Computed values

crystal  symmetry  theory  N(EF) [per eV per atom]
ZrTi2Fe9  R-3m  r²SCAN  0.37